zinc-blende boron nitride, Si_B–O_N complex
functional: r2SCAN meta-GGA
metastable transition level above valence band (+2/+1): 3.68 eV
metastable transition level above valence band (+1/0): 3.12 eV

m-zirconium(IV) oxide, v_Zr–F_O complex
functional: r2SCAN meta-GGA
remark: the host may rearrange around F_O–v_Zr(0); F_O–v_Zr can rearrange into a lower defect
transition level above valence band (0/-3): 1.03 eV

kotoite-type trimagnesium diborate, point defect Li_Mg, on the 2a site, fractional coordinates 0, 0, 0
functional: r2SCAN with HSE06 band edges
remark: further charges may be stable
unpaired electrons (charge 0): 1
unpaired electrons (charge -1): 0.00

half-Heusler TiPtSn, (100) surface plane, top layer Pt, then TiSn and, on the other side, top layer TiSn, then Pt
functional: r2SCAN meta-GGA
mean surface energy: 2.09 J/m²
mean tensile surface stress averaged over directions: 1.7 N/m